Computed values

Q: What does r²SCAN give for a neutral Ta vacancy in L12 TaRh3 (space group Pm-3m) (Ta-rich)?
A: The formation energy before geometry optimization is 4.79 eV and the variation of the total magnetic moment is 0.0 μB.

Task: estimate the r²SCAN result for the 6H-Ba<sub>3</sub>CaRu<sub>2</sub>O<sub>9</sub> (10-10) surface (terminated by a half-occupied layer of Ba<sub>2</sub>Ca<sub>2</sub> over O).
Answer: surface energy per unit area 1.03 J m-2